Computed values

[GGA-PBE] Ta-W compound TaW₂ in I4/mmm: theoretical density = 18.17 g/cm³, E_coh = 8.42 eV/atom, DOS at the Fermi level = 0.37 per eV per atom
[GGA-PBE] cesium lithium sulfide (CsLiS) in P4/nmm: theoretical density = 3.52 g/cm³, E_compound − E_competing phases = -8 meV/atom, E_coh = 2.98 eV/atom
[r²SCAN+U] Cs2AgCrCl6 in P-3m1: theoretical density = 3.60 g/cm³, E_compound − E_competing phases = 0 meV/atom
[GGA-PBE] V-Pd-In compound VPdIn in P6₃/mmc: theoretical density = 8.76 g/cm³, E_compound − E_competing phases = 193 meV/atom, E_coh = 3.94 eV/atom, DOS at the Fermi level = 0.97 per eV per atom
[r²SCAN] cesium palladium hydride (Cs₂PdH₄) in P4₂/mnm: theoretical density = 3.64 g/cm³, E_compound − E_competing phases = -32 meV/atom, E_coh = 2.47 eV/atom
[r²SCAN] chromium vanadium oxide (CrV₂O₅) in Cc: theoretical density = 4.83 g/cm³, E_compound − E_competing phases = 32 meV/atom, E_coh = 5.95 eV/atom, DOS at the Fermi level = 0.15 per eV per atom
[r²SCAN+U] cobalt iron fluoride (CoFeF₆) in P2₁/c: theoretical density = 3.74 g/cm³, E_compound − E_competing phases = 4 meV/atom
[r²SCAN+rVV10] bismuth orthoborate in R3m: theoretical density = 7.44 g/cm³, E_compound − E_competing phases = 46 meV/atom, E_coh = 5.44 eV/atom
[r²SCAN+U] zinc manganese oxide (ZnMnO₂) in Cm: theoretical density = 5.03 g/cm³, E_compound − E_competing phases = 14 meV/atom
[GGA-PBE] lanthanum rhodium silicide (LaRh₂Si₂) in I4/mmm: theoretical density = 7.51 g/cm³, E_compound − E_competing phases = -56 meV/atom, E_coh = 6.03 eV/atom, DOS at the Fermi level = 0.59 per eV per atom
[r²SCAN+D4] P4S4 in R3m: theoretical density = 1.97 g/cm³, E_compound − E_competing phases = 63 meV/atom; vs measured: P4S4 (phase not stated): density = 2.22 g/cm³ (298 K)
[r²SCAN] lithium ruthenium oxide (LiRuO₃) in R3̄: theoretical density = 5.36 g/cm³, E_coh = 4.74 eV/atom
[GGA-PBE] potassium cobalt telluride (KCo₂Te₂) in I4/mmm: theoretical density = 5.68 g/cm³, E_compound − E_competing phases = 129 meV/atom, E_coh = 3.42 eV/atom, DOS at the Fermi level = 0.75 per eV per atom
[GGA-PBE] Be2(BO3)F in R32: theoretical density = 2.18 g/cm³, E_compound − E_competing phases = -88 meV/atom, E_coh = 6.27 eV/atom
[r²SCAN] ScPt2 in Fd-3m: theoretical density = 13.87 g/cm³, E_coh = 6.14 eV/atom, DOS at the Fermi level = 0.82 per eV per atom
[r²SCAN+U] NaCo2F6 in P1: theoretical density = 3.75 g/cm³, E_compound − E_competing phases = 39 meV/atom